MACE-MPA-0 (machine-learned potential) gives a neutral Se vacancy (site 3 of 3) in W2SSe3 (Imm2) (24-atom cell, from the pure elements) (remark: doubtful: it includes the strain energy of another functional's geometry) an energy of formation of 2.29 eV. DFT-PBEsol gives LaCd3 (P63/mmc) an a of 6.834 angstrom, a unit-cell parameter c of 4.922 angstrom, a mass density of 7.944 g/cm³, an average nearest-neighbour interatomic distance of 3.111 angstrom and an avg. distance from La to its 12 NNs of 3.333 angstrom. PBEsol+DMFT gives the (110) facet of AlCoY₂ (P4/mmm) (9.6 Å slab) a largest long-lived d-shell local moment in the paramagnetic state of 0.730 μ_B, a largest instantaneous d-shell moment m_inst of 1.589 μ_B and a quasiparticle mass enhancement 1/Z of 1.642. DFT-r2SCAN predicts that the (112̄0) facet of In₂SrN₂ (P6₃/mmc) (3.5 Å slab) has a surface energy γ of 0.83 J m-2.